{"compound": "Na5P3O10", "space_group": "C2/c", "system": "holes", "method": "r²SCAN + SOC", "remark": "The holes are so heavy that they may hop rather than move in bands, which the calculation assumes", "largest ratio of power factor to scattering time at room temperature [×10¹⁰ W/(m K² s)]": 9.1, "largest ratio of power factor to scattering time at 600 K [×10¹⁰ W/(m K² s)]": 9.5, "largest ratio of power factor to scattering time at 900 K [×10¹⁰ W/(m K² s)]": 8.2}
{"compound": "Sc2MoO6", "space_group": "P4_2/mnm, no. 136", "method": "r²SCAN", "static relative permittivity": 52}